DFT results

Task: estimate the DLPNO-CCSD(T)/CBS//B3LYP-D4 plus ωB97M-V/SMD solvation result for the aqueous reaction SiF3(Si(SiH3)3) + H2O2 → SiF3(OSi(SiH3)3) + H2O (in pure water, 1 M undissociated molecules, continuum solvation only) (remark: checked against only a few measurements).
Answer: reaction Gibbs energy Δ$_r$G at 25 °C -510.1 kJ mol⁻¹

Task: estimate the DLPNO-CCSD(T)/CBS//B3LYP-D4 plus ωB97M-V/SMD solvation result for the reaction H$_2$O + Si(OH)$_3$(OAl(OH)$_2$(H$_2$O)) → Si(OH)$_4$ + Al(OH)$_3$(H$_2$O) in aqueous solution (in pure water, 1 M undissociated molecules, continuum solvation only) (remark: checked against only a few measurements).
Answer: reaction Gibbs energy Δ$_r$G at 25 °C 17.4 kJ mol⁻¹

Q: What does DLPNO-CCSD(T)/CBS//B3LYP-D4 plus ωB97M-V/SMD solvation give for the reaction H$_3$PO$_4$ + Zr(OH)$_3$(OZr(OH)$_3$) → Zr(OH)$_3$(OP(O)(OH)$_2$) + Zr(OH)$_4$ in aqueous solution (in pure water, 1 M undissociated molecules, continuum solvation only) (remark: checked against only a few measurements)?
A: The reaction Gibbs energy Δ$_r$G at 25 °C is -13.1 kJ mol⁻¹.

Task: estimate the LC-ωPBE-D3(BJ)/SMD//B3LYP-D4 result for the aqueous reaction with reactants H$_2$O$_2$ and GeHF$_2$(GeH$_3$) and products H$_2$O and GeF$_2$(OH)(GeH$_3$) (in pure water, 1 M undissociated molecules, continuum solvation only) (remark: checked against only a few measurements).
Answer: reaction Gibbs energy Δ$_r$G at 25 °C -386.0 kJ mol⁻¹

Task: estimate the DLPNO-CCSD(T)/CBS//B3LYP-D4 plus ωB97M-V/SMD solvation result for the reaction between H$_3$PO$_4$ and Ge(OH)$_3$(OGeH$_3$) in aqueous solution giving P(O)(OH)$_2$(OGe(OH)$_3$) and GeH$_3$(OH) (in pure water, 1 M undissociated molecules, continuum solvation only) (remark: checked against only a few measurements).
Answer: reaction Gibbs energy Δ$_r$G at 25 °C 6.6 kJ mol⁻¹

Q: What does ωB97M-V/SMD//B3LYP-D4 give for the aqueous reaction with reactants HF and Si(OH)$_2$(OSiH$_3$)(CH$_2$CH$_2$CF$_3$) and products SiH$_3$(OH) and SiF(OH)$_2$(CH$_2$CH$_2$CF$_3$) (in pure water, 1 M undissociated molecules, continuum solvation only) (remark: checked against only a few measurements; the continuum hydrates HF too weakly)?
A: The reaction Gibbs energy Δ$_r$G at 25 °C is -30.4 kJ mol⁻¹ and the reaction energy (electronic, no ZPE or thermal corrections) is -25.6 kJ mol⁻¹.

Task: estimate the r²SCAN-D4/SMD//B3LYP-D4 result for the aqueous process that converts H$_2$O$_2$ + Y(OH)$_2$(OSi(OH)$_3$)(H$_2$O) to Y(OH)$_2$(OOH)(H$_2$O) + Si(OH)$_4$ (in pure water, 1 M undissociated molecules, continuum solvation only) (remark: checked against only a few measurements).
Answer: reaction Gibbs energy Δ$_r$G at 25 °C 6.8 kJ mol⁻¹

Task: estimate the PBE0-D3(BJ)/SMD//B3LYP-D4 result for the transformation of H₃PO₄ + Ge(OH)₃(NHGeH₃) into P(O)(OH)₂(OGe(OH)₃) + GeH₃(NH₂) with H2O as the solvent (1 molar in pure water, molecules treated as undissociated, explicit solvent omitted) (remark: checked against only a few measurements).
Answer: reaction Gibbs energy Δ$_r$G at 25 °C -8.1 kJ mol⁻¹

Q: What does DLPNO-CCSD(T)/CBS//B3LYP-D4 plus ωB97M-V/SMD solvation give for the aqueous reaction with reactants H$_2$O and Ge(OH)(GeH$_3$)$_2$(SiH$_3$) and products Ge(OH)$_2$(GeH$_3$)$_2$ and SiH$_4$ (in pure water, 1 M undissociated molecules, continuum solvation only) (remark: checked against only a few measurements)?
A: The reaction Gibbs energy Δ$_r$G at 25 °C is -21.5 kJ mol⁻¹.

Q: What does LC-ωPBE-D3(BJ)/SMD//B3LYP-D4 give for the aqueous reaction HF + Ge(OH)(SiH3)3 → GeF(OH)(SiH3)2 + SiH4 (undissociated molecules at 1 mol/L in pure water, no explicit solvent) (remark: checked against only a few measurements; the continuum hydrates HF too weakly)?
A: The reaction Gibbs energy Δ$_r$G at 25 °C is -46.3 kJ mol⁻¹.

Q: What does ωB97M-V/SMD//B3LYP-D4 give for the aqueous reaction with reactants HF and SiCl(OH)(OSiH$_3$)$_2$ and products HCl and SiF(OH)(OSiH$_3$)$_2$ (in pure water, 1 M undissociated molecules, continuum solvation only) (remark: checked against only a few measurements; the continuum hydrates HF too weakly)?
A: The reaction Gibbs energy Δ$_r$G at 25 °C is -44.0 kJ mol⁻¹ and the reaction energy (electronic, no ZPE or thermal corrections) is -39.0 kJ mol⁻¹.

Q: What does PBE0-D3(BJ)/SMD//B3LYP-D4 give for the aqueous reaction with reactants HF and Ga(OH)$_2$(NH$_2$)(H$_2$O) and products NH$_3$ and GaF(OH)$_2$(H$_2$O) (in pure water, 1 M undissociated molecules, continuum solvation only) (remark: checked against only a few measurements; the continuum hydrates HF too weakly)?
A: The reaction Gibbs energy Δ$_r$G at 25 °C is 3.0 kJ mol⁻¹.

Task: estimate the LC-ωPBE-D3(BJ)/SMD//B3LYP-D4 result for the aqueous reaction H7FO12Si8 (SMILES F[Si]12O[SiH]3O[SiH]4O[SiH]5O[SiH](O3)O[SiH](O[SiH](O5)O[SiH](O4)O1)O2) + H2O → H9FO13Si8 (SMILES O[SiH]1O[SiH]2O[SiH]3O[SiH](O1)O[SiH]1O[SiH](O3)O[SiH](O2)O[Si](O)(F)O1) (in pure water, 1 M undissociated molecules, continuum solvation only) (remark: checked against only a few measurements).
Answer: reaction Gibbs energy Δ$_r$G at 25 °C 21.7 kJ mol⁻¹

Q: What does ωB97M-V/SMD//B3LYP-D4 give for the aqueous reaction with reactants H$_2$O$_2$ and Si(OH)(SiH$_3$)$_3$ and products Si(OH)(OOH)(SiH$_3$)$_2$ and SiH$_4$ (in pure water, 1 M undissociated molecules, continuum solvation only) (remark: checked against only a few measurements)?
A: The reaction Gibbs energy Δ$_r$G at 25 °C is -83.7 kJ mol⁻¹ and the reaction energy (electronic, no ZPE or thermal corrections) is -80.3 kJ mol⁻¹.

Q: What does PBE0-D3(BJ)/SMD//B3LYP-D4 give for the reaction H$_2$O + Si(OH)$_3$(OGa(OH)$_2$(H$_2$O)) → Si(OH)$_4$ + Ga(OH)$_3$(H$_2$O) in aqueous solution (in pure water, 1 M undissociated molecules, continuum solvation only) (remark: checked against only a few measurements)?
A: The reaction Gibbs energy Δ$_r$G at 25 °C is 12.4 kJ mol⁻¹.

Q: What does PBE0-D3(BJ)/SMD//B3LYP-D4 give for the aqueous process that converts HCl + In(OH)$_2$(OInF$_2$(H$_2$O))(H$_2$O) to InF$_2$Cl(H$_2$O) + In(OH)$_3$(H$_2$O) (in pure water, 1 M undissociated molecules, continuum solvation only) (remark: checked against only a few measurements)?
A: The reaction Gibbs energy Δ$_r$G at 25 °C is -39.9 kJ mol⁻¹.

Task: estimate the PBE0-D3(BJ)/SMD//B3LYP-D4 result for the aqueous reaction with reactants H$_2$O$_2$ and Ge(OH)$_3$(NH$_2$) and products NH$_3$ and Ge(OH)$_3$(OOH) (in pure water, 1 M undissociated molecules, continuum solvation only) (remark: checked against only a few measurements).
Answer: reaction Gibbs energy Δ$_r$G at 25 °C 1.2 kJ mol⁻¹

Task: estimate the r²SCAN-D4/SMD//B3LYP-D4 result for the reaction H$_2$O$_2$ + [Si(OH)$_3$(SiH$_2$BH$_3$)]⁻ → H$_2$O + [Si(OH)$_3$(OSiH$_2$BH$_3$)]⁻ in aqueous solution (in pure water, 1 M undissociated molecules, continuum solvation only) (remark: checked against only a few measurements).
Answer: reaction Gibbs energy Δ$_r$G at 25 °C -536.4 kJ mol⁻¹

Task: estimate the r²SCAN-D4/SMD//B3LYP-D4 result for the aqueous reaction with reactants CH$_3$C(O)OOH and GeH(GeH$_3$)$_2$(SiH$_3$) and products CH$_3$COOH and Ge(OH)(GeH$_3$)$_2$(SiH$_3$) (in pure water, 1 M undissociated molecules, continuum solvation only) (remark: checked against only a few measurements).
Answer: reaction Gibbs energy Δ$_r$G at 25 °C -336.8 kJ mol⁻¹

Q: What does LC-ωPBE-D3(BJ)/SMD//B3LYP-D4 give for the aqueous reaction CH3COOH + Ga(OH)2(AsH2)(H2O) → Ga(OH)2(OC(O)(CH3))(H2O) + AsH3 (in pure water, 1 M undissociated molecules, continuum solvation only) (remark: checked against only a few measurements)?
A: The reaction Gibbs energy Δ$_r$G at 25 °C is -19.4 kJ mol⁻¹.

Q: What does r²SCAN-D4/SMD//B3LYP-D4 give for the aqueous conversion of SiF(NH$_2$)$_2$(NHSiH$_3$) and H$_2$SO$_4$ into SiH$_3$(NH$_2$) and SiF(NH$_2$)$_2$(OS(O)$_2$(OH)) (in pure water, 1 M undissociated molecules, continuum solvation only) (remark: checked against only a few measurements)?
A: The reaction Gibbs energy Δ$_r$G at 25 °C is -86.1 kJ mol⁻¹.

Task: estimate the DLPNO-CCSD(T)/CBS//B3LYP-D4 plus ωB97M-V/SMD solvation result for the aqueous reaction Si(NH2)(OSiH3)3 + H3PO4 → Si(NH2)(OSiH3)2(OP(O)(OH)2) + SiH3(OH) (undissociated molecules at 1 mol/L in pure water, no explicit solvent) (remark: checked against only a few measurements).
Answer: reaction Gibbs energy Δ$_r$G at 25 °C -1.0 kJ mol⁻¹

Task: estimate the r²SCAN-D4/SMD//B3LYP-D4 result for the aqueous reaction with reactants CH$_3$C(O)OOH and SiH$_2$(OH)(PH$_2$) and products CH$_3$COOH and SiH$_2$(OH)(OPH$_2$) (in pure water, 1 M undissociated molecules, continuum solvation only) (remark: checked against only a few measurements).
Answer: reaction Gibbs energy Δ$_r$G at 25 °C -377.5 kJ mol⁻¹

Task: estimate the ωB97M-V/C-PCM//B3LYP-D4 result for the aqueous reaction with reactants NH$_2$OH and SiH$_2$(SiH$_3$)$_2$ and products SiH(ONH$_2$)(SiH$_3$)$_2$ and H$_2$ (in pure water, 1 M undissociated molecules, continuum solvation only) (remark: checked against only a few measurements).
Answer: reaction Gibbs energy Δ$_r$G at 25 °C -38.9 kJ mol⁻¹